Q: What does r²SCAN with semicore states give for an O atom (bonded to 3 Ga at 1.86 to 1.94 Å) in Ga2O3 in the amorphous phase (pristine structure from quench run 8) (remark: such values missed their lab check; a learned potential made the glass)?
A: The ¹⁷O quadrupole coupling constant (C_Q) is 6.75 MHz.

Task: estimate the r²SCAN-D4/SMD//B3LYP-D4 result for the scission of the Si–Si bond in the Si native oxide model cluster SiH(OSiH3)(SiH3)-SiH3 by aqueous HF2⁻ (3 additional explicit H₂O, etchant at 1 mol L⁻¹, associative reaction path) (remark: this method missed its lab check; no saddle was found, so a constrained structure stands in for it; in ωB97M-V/SMD it lies below a neighboring minimum, so is no barrier from that side).
Answer: free energy of the Si–F bond-forming transition state TS1 relative to the isolated reactants at 25 °C 34.9 kJ mol⁻¹

Q: What does r²SCAN+rVV10 give for the etch step (*Si)(*SiF)SiF2 + H2O(g) → (*Si)SiF2(OH) + *SiHF (H2O breaking the Si-Si chain bond; once the site has reacted with 1 F2) on Si(110):F (1 F per top Si) (1.25 nm² supercell) (remark: not checked against measurements)?
A: The E_ads of the reactant (negative if bound) is -0.53 eV, the reaction energy ΔE_r (product relative to isolated reactants) is -0.91 eV and the ΔE_rxn (separated reactants → product, best site found) is -0.99 eV.

Task: estimate the transition-state theory on PBEsol with r²SCAN+rVV10's prefactor result for a single Mn adatom on monolayer WSe2 under 3% of biaxial tension (remark: the same calculation in r2SCAN+rVV10 missed its lab check on barriers; a closer site of lower spin may have been missed).
Answer: per-path rate constant for hopping in the lowest-barrier direction at 25 °C 2.3e+07 s⁻¹, per-path rate constant for hopping in the lowest-barrier direction at 100 °C 2.5e+08 s⁻¹, per-path rate constant for hopping in the lowest-barrier direction at 250 °C 4e+09 s⁻¹ and per-path rate constant for hopping in the lowest-barrier direction at 400 °C 1.9e+10 s⁻¹

Task: estimate the HSE06 on r²SCAN geometries result for an O atom (bonded to 1 In and 2 Ga; 3.51 Å from the defect) at an O vacancy with one H 2.6 Å away (charge -1; as H on metal; the missing O was bonded to 1 In, 1 Ga and 2 Zn; the metals nearest to the vacant site are Ga at 1.6 Å, In at 1.7 Å, Zn at 2.2 Å, Zn at 2.3 Å and Zn at 3.6 Å) in amorphous In-Ga-Zn oxide (In:Ga:Zn = 2:1:1) (remark: such values missed their lab check; a learned potential made the glass; metals trap two of the electrons, and in HSE06 such forms are almost never as stable as charge +1).
Answer: ¹⁷O quadrupole coupling constant (C_Q) 4.53 MHz

Task: estimate the r²SCAN on HSE06 geometries result for Si_C-B_C in 4H-silicon carbide (4H host, spin-1/2 pair with charge 0 on two quasi-cubic carbon sites, roughly C1 symmetry).
Answer: total boron spin population 0.22 electrons, total carbon spin population 0.30 electrons and total silicon spin population 0.48 electrons

Task: estimate the transition-state theory on r²SCAN+rVV10 result for the reaction Hf-O + H2 → Hf-H + H-O of one molecule with one Hf-O bond in HfAl2O5 glass (for one 2 Å Hf–O linkage taken as typical, its attacked Hf having 7 bonds to O and its outgoing O having 1 to Al and 2 to Hf, at 103° and 121° to the linkage) (remark: not checked against measurements; a learned potential made the glass; includes the molecule's move from another atom, where it may react more easily; the attacked bond doesn't fully break; no tunnelling or back reaction).
Answer: log10 of the pre-exponential factor in s⁻¹ at 25 °C, including the zero-point contribution 13.6, log10 of the pre-exponential factor in s⁻¹ at 400 °C, including the zero-point contribution 13.1 and log10 of the pre-exponential factor in s⁻¹ at 900 °C, including the zero-point contribution 12.9

Task: estimate the DFT (r2SCAN) result for an In atom (bonded to 5 O; to 4 O without the defect; 3.26 Å from the defect) at an O vacancy (charge +2; the missing O was bonded to 1 In and 3 Zn; nearest metals Zn at 1.8 Å, In at 2.5 Å, Zn at 2.5 Å, Zn at 2.6 Å and In at 3.3 Å) in amorphous In-Zn oxide (In:Zn = 1:2) (remark: such values missed their lab check, which had only other elements; a learned potential made the glass; includes a lasting rearrangement of the glass).
Answer: ¹¹⁵In NMR quadrupolar coupling parameter C_Q -218 MHz and asymmetry parameter η of the electric field gradient tensor 0.63

Task: estimate the DFT (PBEsol) result for zinc blende AlN co-doped with 16.7% Ga and 16.7% Y on the cation sites (fully relaxed, single Al32Ga8Y8N48 SQS) (remark: the same calculation in HSE06 missed its lab check).
Answer: calculated band-gap energy (counting any defect levels) 2.76 eV

Task: estimate the ωB97M-V//ωB97X-D3(BJ) result for gaseous Co(NH2)2Cl2 (remark: a ground state's spin is unsure).
Answer: energy of the quartet relative to the sextet 2.8 kJ/mol and energy of the doublet relative to the sextet 23.9 kJ/mol

Q: What does r²SCAN on r²SCAN+rVV10 geometries give for one NO molecule in normal-density SiO2 continuous random network generated by bond switching (remark: not checked against measurements; the glass is a bond-switching model; the search can miss sites where the gas takes an electron or reacts)?
A: The incorporation energy at the lowest-energy site (relative to the isolated gas species, negative if bound, median of 5 supercells) is -0.12 eV.

Q: What does r²SCAN+rVV10 give for a surface Hf atom (bonded to 5 O and N, and to O of the adsorbate; 1.2 Å below the adsorbate-free surface's top heavy atom; one of 2 alike) beside reacted HCOOH (split into CHO2 (on Hf) and H (on N)) on HfO2(001) (monoclinic, aminated, 3.8 bridging NH2 + 3.8 bridging OH per nm²) (surface concentration Γ = 0.95 nm⁻²) (remark: the surface is metastable, as it has a lower form; other products may be lower)?
A: The Hf-O bond length (min) is 2.01 Å, the max. Hf-O bond distance is 2.22 Å, the internuclear distance of the hafnium-nitrogen bond is 2.22 Å and the Hf–O bond length to the adsorbate is 2.35 Å.

Task: estimate the hybrid DFT (HSE06) result for Zr_Al-N_O in α-alumina [R-3c] (charge +1, spin 1/2, about C1 symmetry, nucleus: Zr with 5 O at 1.97 to 2.17 Å and 1 N at 2.18 Å, part of the defect, 2.18 Å from the atom with the most spin) (remark: the isotropic part is numerically unsure by about 3 MHz; the isotropic part lacks core polarization).
Answer: isotropic ⁹¹Zr HFCC -42.1 MHz

Q: What does harmonic transition-state theory on optB88-vdW//rev-vdW-DF2 give for the decomposition of surface-bound SiHCl3 to surface-bound SiHCl2 and Cl on Si-terminated TaSi2(10-12) bearing an Cl precoverage of 7.9 per nm² (1.53 nm² surface supercell) (remark: the same calculation in rev-vdW-DF2 missed its lab check on clean surfaces' barriers; the surface itself rearranges; the layer rearranges into a lower form than its reference; the layer has a lower arrangement that the search missed; counts from the reactant's rearranged layer; the top may be too high, as its layer is in a higher form than the reactant's; may include a further rebuilding of the surface; may be too fast, as any rise to the separated fragments isn't counted)?
A: The log10 of the forward rate coefficient in s⁻¹ at 200 °C is -7.3, the log10 of the forward rate coefficient in s⁻¹ at 300 °C is -4.0 and the log10 of the forward rate coefficient in s⁻¹ at 400 °C is -1.7.

Task: estimate the r²SCAN+rVV10 result for Gd-doped polar orthorhombic Hf0.5Zr0.5O2 (Pca2₁) with Gd on 12.5% of cation sites and charge-compensating vacancies on 3.12% of O sites (uniform cation-plane-crossing switching path through Pbcm (oxygen crosses), (001) film, ε_biax = +2%, one quasirandom Hf14Zr14Gd4O62 cell) (remark: this method missed its lab check; real films switch at far lower fields).
Answer: intrinsic coercive field for forward switching, from the steepest slope of the energy path 17.1 MV/cm and E_c (intrinsic, max. path slope, backward) 27.1 MV/cm

Q: What does r²SCAN+rVV10 give for a surface Zr atom (bonded to 6 O, and to O of the adsorbate; 0.9 Å below the adsorbate-free surface's top heavy atom; one of 2 alike) beside intact adsorbed CoCp(CO)2 on bare monoclinic ZrO2(-111) (coverage 0.75 per nm²)?
A: The Zr-O bond length (min) is 2.07 Å, the max. Zr-O bond distance is 2.36 Å and the Zr–O bond length to the adsorbate is 2.16 Å.

Q: What does r²SCAN+rVV10 give for polar Pca2₁ ZrO2 with cation-site fractions of 6.25% Ca and 12.5% Nb (zero pressure, single Zr26Nb4Ca2O64 SQS realization, uniform (no nucleation or domain walls) switching through the tetragonal phase) (remark: this method missed its lab check; real films switch at far lower fields)?
A: The intrinsic coercive field for forward switching, from the steepest slope of the energy path is 8.9 MV/cm and the E_c (intrinsic, max. path slope, backward) is 8.5 MV/cm.

Q: What does hybrid DFT (HSE06) give for interstitial H in amorphous In-Sn-Zn-O with an In:Sn:Zn atomic ratio of 1:1:1 (18 electron-trapping sites sampled, Fermi level at the CBM) (remark: a learned potential made the glass; not checked against measurements)?
A: The site fraction with stable q = +1 is 100 %.

Task: estimate the r²SCAN ΔSCF result for a random atom in amorphous ternary oxide containing gallium and zinc in a mole ratio of 5 to 1 (pristine structure) (remark: not checked against measurements; a learned potential made the glass).
Answer: Zn 2p BE shift vs. the defect-free film's Zn mean (average of the 3 sites with 5 O as bonded neighbors) -0.14 eV

Q: What does r²SCAN+rVV10 give for antipolar Pbca-HfO2 with 12.5% of the host cations replaced by aluminum and 3.12% of the oxygen sites left vacant to compensate (coherent with the (001) plane of the polar phase at -2% biaxial strain, in its own most stable orientation, one SQS supercell (Hf28Al4O62)) (remark: not checked against measurements)?
A: The shortest axis of the pseudocubic unit cell is 4.874 Å, the median of the three pseudocubic lattice parameters is 5.055 Å and the pseudocubic long-axis length is 5.143 Å.

Task: estimate the r²SCAN on r²SCAN+rVV10 geometries result for a C atom (bonded to H and 2 O) of intact adsorbed HCOOH on chlorinated rutile TiO2(110), with 2.6 terminal Cl and 2.6 bridging Cl per nm² (surface concentration Γ = 0.87 nm⁻²) (remark: less sure, as electrons probably drifted into a level that the hole pulls down).
Answer: Bader charge of C with the core hole (hole charge included) 0.55 e and Bader electrons gained by the adsorbate upon core-hole creation (overestimates the charge transfer) 0.32

Q: What does hybrid DFT (HSE06) give for O_N-Mn_Ga in gallium nitride (lowest formation energy configuration for each q) (remark: the pair may not be bound; not checked against measurements)?
A: The P_min (q = +2, E_F at VBM), lowest principal value of the elastic dipole tensor P_ij (P > 0 for expansion) is -4.0 eV, the intermediate principal value of the elastic dipole tensor (positive = expansive) for charge state +2, Fermi level at the VBM is 2.2 eV and the most positive principal value of the elastic dipole tensor for charge state +2, Fermi level pinned at the VBM (positive for an expansive defect) is 8.2 eV.

Q: What does DFT (PBEsol) give for cubic ruthenium [Fm-3m] (relaxed [100] tensile loading at a fixed hydrostatic pressure of −2 GPa, stress and strain measured from equilibrium at that pressure) (remark: past the first instability in r2SCAN)?
A: The σ_true (tension, ε = 7.5%) is 24.9 GPa, the σ_true (tension, ε = 10%) is 32.0 GPa, the σ_true (tension, ε = 12.5%) is 38.2 GPa, the σ_true (tension, ε = 15%) is 43.3 GPa, the σ_true (tension, ε = 17.5%) is 47.1 GPa and the σ_true (tension, ε = 20%) is 49.4 GPa.

Task: estimate the r²SCAN+rVV10 result for polar orthorhombic Hf0.5Zr0.5O2 with Ti substituting for 12.5% of the cations (uniform cation-plane-crossing switching path through Pbcm (oxygen crosses), (111) film, ε_biax = +2%, one quasirandom Hf14Zr14Ti4O64 cell) (remark: not checked against measurements).
Answer: barrier height for polarization switching 147.1 meV per formula unit, energy difference between the reversed and initial states at fixed dopant positions 4.6 meV per formula unit, P_s = ΔP/2 along the c axis 80.7 μC/cm2 and out-of-plane spontaneous polarization 46.2 μC/cm2

Q: What does DFT (r2SCAN) give for O_N-Al_B in hexagonal boron nitride (at the measured lattice, charge -1, atom: Al with 2 N at 1.82 Å, 1 O at 1.91 Å and 1 B at 2.16 Å, part of the defect)?
A: The ground-state partial charge on aluminum from Bader analysis is 2.21 e.

Q: What does HISS give for O interstitial near the amorphous HfO2/amorphous InGaZn4O7 interface (interface 1, depth 2.4 Å into a-HfO2, CN(Hf) = 3 and CN(O) = 1 for charge +2, CN(Hf) = 4 for charge -2) (remark: one site in one model; a metastable level in HSE06; the defect moves or rebonds away from this site; its depth differs with its charge; the same calculation in HSE06 missed its lab check)?
A: The Fermi level above the amorphous InGaZn4O7 VBM at which charge states +2 and +1 have equal formation energy is 2.52 eV.

Task: estimate the r²SCAN ΔSCF on r²SCAN+rVV10 geometries result for a Si atom (bonded to 3 H and N) of intact adsorbed SiH3(NiPr2) on bare AlN(10-10) (coverage 1.08 per nm²) (remark: its lab check passed, but had no case like this; at best metastable, as a reacted form is lower).
Answer: E_B(Si 2p3/2) (adsorbate-free surface E_vac = 0, calibrated to one experimental line) 106.91 eV

Task: estimate the hybrid DFT (HSE06) result for F_i-F_i in monoclinic IGZO [P2/m] (no cation disorder, net spin moment 1 μB in charge state -1 and 0 μB in charge state -2, charge state -2 being a metastable configuration) (remark: one charge is never the lowest (negative U); such barriers missed their lab check, and real ones can be far lower).
Answer: classical thermal barrier for electron capture from the 1D configuration-coordinate model, starting charge state -1 0.00 eV, activation barrier for capture of an electron at charge -1, Marcus model 0.00 eV, classical hole trapping barrier from configuration-coordinate potential energy curves, defect charge -2 before capture 0.28 eV and activation barrier for capture of a hole at charge -2, Marcus model 0.11 eV

Task: estimate the hybrid DFT (HSE06) result for Ir on In's site in bixbyite In2O3 [Ia-3] (charge +3, spin 3/2, on the In site with 6 O at a mean 2.18 Å, about S6 symmetry, nucleus: In with 6 O at 2.11 to 2.27 Å, 3.88 Å from the atom with the most spin, mean of 6 alike) (remark: the isotropic part lacks core polarization).
Answer: A_iso(¹¹⁵In) -7.29 MHz and b(¹¹⁵In) (A∥ = a + 2b) 0.56 MHz

Task: estimate the r²SCAN on r²SCAN+rVV10 geometries result for a Ti atom (in Cl3Ti; bonded to 3 Cl, and to 2 O of the surface) of the adsorbed product of the step O-H* + TiCl4 → O-TiCl3* + HCl on ZnO(10-10) (wurtzite), hydroxylated, with 3.0 terminal OH/nm², 3.0 bridging OH/nm² and 3.0 H2O/nm² (surface concentration Γ = 0.75 nm⁻²) (remark: the product may have lower forms; less sure, as electrons probably drifted into a level that the hole pulls down).
Answer: Bader charge of Ti with the core hole (hole charge included) 1.87 e and Bader electrons gained by the adsorbate upon core-hole creation (overestimates the charge transfer) 0.57

Q: What does ωB97M-V/SMD//B3LYP-D4 with 12 explicit outer waters give for [Ge(C2H4O2)(OH)(H2O)]⁺ in aqueous solution (trigonal pyramidal, singlet, ligand bound by 1 carboxyl O, protonated at carboxyl O; ligand, in any protonation state: acetate) (remark: a species may have a lower form)?
A: The net IAO charge on the outer-sphere waters is 0.29 e.

Q: What does PBEsol ΔSCF on r²SCAN geometries give for a W atom (bonded to 1 O at 2.16 Å, 1 Si at 2.61 Å and 8 W at 2.65 to 3.25 Å; 2.0 Å from the defect's centre; in the electrode's outer plane) at an O vacancy (1.7 Å into the amorphous SiO2 from the electrode's outer plane) in a stack of amorphous SiO2 between W(110) electrodes with 1.8 more O per nm² (remark: atoms' shifts narrowly missed their lab check; one small model of the interface; the stack has a lower, rebuilt form)?
A: The change in the same atom's W 4f binding energy on introducing the defect is -0.29 eV, the initial-state term of ΔE_B(W 4f) relative to the same atom in the defect-free model is -0.34 eV and the final-state (screening) contribution to the W 4f binding energy shift relative to the same atom in the defect-free structure is 0.05 eV.